First-principles data

[HISS] O_i near the interfaces of the Hf₀.₅Zr₀.₅O₂/SiO₂/Si(001) stack, 2.8 Å into the amorphous Hf0.5Zr0.5O2 from interface 2, the first interface of SiO2 with Hf0.5Zr0.5O2, bonded to 2 Hf + 1 Zr at charge -2 (remark: one site in one model; shallow levels aren't counted; the defect moves or rebonds away from this site): defect charge stable across the Si bandgap = -2 e
[optB88-vdW//rev-vdW-DF2] Si₂H₆(ad) → SiH₃SiH₂(ad) + H(ad) on NiSi(111) (Ni/Si-terminated) with dmap precoverage 1.9 nm⁻², 1.54 nm² cell, dmap: 1-dimethylamino-2-propoxide (remark: the same calculation in rev-vdW-DF2 missed its lab check on clean surfaces' barriers; the layer rearranges into a lower form than its reference; the layer has a lower arrangement that the search missed; the surface itself rearranges): activation energy of the reverse reaction from the separately adsorbed products = 1.31 eV